DFT results

mercury(II) cyanamide (HgCN2) (I-42d) | DFT-PBEsol | crystal density 6.230 g/cm^3 | average nearest-neighbor distance ⟨dNN⟩ 1.431 Å | cell parameter a 9.351 Å | lattice parameter c 5.867 Å
MgGa2GeN4 (I-42m), -1.5% strain applied along the [001] axis | DFT (r2SCAN) | lowest zone-center optical phonon frequency (negative if imaginary) 208.3 cm^-1
Ba-Rh-Pd compound Ba2RhPd (R3m), +2.25% strain applied along the [1-100] axis | DFT (r2SCAN) | DOS within ~0.2 eV of EF 0.558 states/eV per atom | ⟨vF⟩ 3.003 10⁵ m/s | strain energy 2.727 meV atom⁻¹ | stress along the uniaxial loading direction (positive for tension) 1.007 GPa
Zn4S3Se (Amm2) | Stillinger-Weber (force field) | volume per atom 20.8 Å3/atom
Mn-Cu-Zn compound MnCuZn6 (P4/mmm), +1% (001) biaxial strain | DFT-PBEsol (remark: doubtful: it relaxed to a cell whose proportions differ from the given one's by over 8%) | net spin moment 0.36 μB per atom
Pb3Sn2S4Se (R3m), +0.8% biaxial strain in the (0001) plane | DFT (LDA) | volume per atom 24.5 Å3/atom
Y-Mn-Al compound YMnAl2 (Cmcm) | DFT (r2SCAN) (remark: without LO-TO splitting) | top zone-centre optical mode 360 cm^-1
strontium magnesium antimonide Sr2MgSb2 (Cmc21) | DFT (r2SCAN) | cell parameter a 4.775 Å | b-axis length 17.89 Å | lattice parameter c 8.033 Å | crystal density 4.290 g/cm^3 | average nearest-neighbor distance ⟨dNN⟩ 3.053 Å
tungsten digermanide (WGe2) (I4/mmm), +2% (001) biaxial strain | DFT-PBEsol | DOS within ~0.2 eV of EF 0.264 states/eV per atom | ⟨vF⟩ 4.238 10⁵ m/s | strain energy 15.12 meV atom⁻¹ | average in-plane stress (σxx + σyy)/2 (tensile > 0) 7.872 GPa
potassium calcium antimonide KCa4Sb3 (P4/mmm) | DFT-PBEsol | formation energy -0.78 eV atom⁻¹
K4ZnBiSb (R3m) | SCAN0 (remark: doubtful: it includes the strain energy of another functional's geometry) | E_mix (ref. K4ZnSb2 and K4ZnBi2, both R-3m) 0.703 meV atom⁻¹
SrCdSi (P63/mmc) | PET-OMat-S (machine-learned potential) | volume per atom 27.0 Å3/atom
ZrSn2S3Se3 (P3m1), -0.75% strain applied along the [11-20] axis | r²SCAN+D3(BJ) | cell parameter a 3.735 Å | lattice parameter c 18.21 Å | crystal density 5.016 g/cm^3 | average nearest-neighbor distance ⟨dNN⟩ 2.613 Å | distance from tin to the closest atom in its first coordination shell 2.588 Å | longest Sn–X distance (X = first-shell neighbor) 2.687 Å
Sc-Sn compound Sc2Sn (I4/mmm) | HISS | calculated E_gap 0.00 eV
In5Ga2Sb3As4 (R3m), -1.2% strain applied along the [0001] axis | DFT (r2SCAN) | lowest zone-center optical phonon frequency (negative if imaginary) 23.08 cm^-1
strontium zinc aluminum oxide SrZnAl2O5 (C2) | GW (G₀W₀@r²SCAN) | calculated min. direct gap 5.303 eV
lead cadmium sulfide Pb2CdS3 (Immm) | r²SCANh | calculated E_gap 1.30 eV
titanium iridium germanide TiIrGe (P-6m2) | rVV10 (remark: doubtful: it includes the strain energy of another functional's geometry) | formation energy -0.63 eV atom⁻¹
Hf2BC (Amm2) | N12 | formation energy -0.61 eV atom⁻¹
OsSbS (P21/c) | DFT (r2SCAN) | ⟨dNN⟩ (Os site, 3-fold coordination) 2.368 Å
SnSiGe2 (P3m1), under 1.5 GPa | DFT (r2SCAN) | cell parameter a 4.078 Å | lattice parameter c 6.776 Å | crystal density 4.969 g/cm^3 | average nearest-neighbor distance ⟨dNN⟩ 2.481 Å | distance from germanium to the closest atom in its first coordination shell 2.449 Å | longest Ge–X distance (X = first-shell neighbor) 2.559 Å
PbSi6C7 (I-4m2) | DFT-PBEsol | modulus of rigidity (Hill average) 152.0 GPa | modulus of elasticity (Hill average) 364.1 GPa | c11 448.4 GPa | c12 29.64 GPa | c13 128.1 GPa
zirconium monogermanide (ZrGe) (Cmcm), -1.5% (001) biaxial strain | PET-OMAD-S (machine-learned potential) | lowest zone-center optical phonon frequency (negative if imaginary) 111.8 cm^-1
Ca-Au compound Ca2Au (Cmce), -1% strain applied along the [100] axis | rMS-RPBEl | calculated E_gap 0.00 eV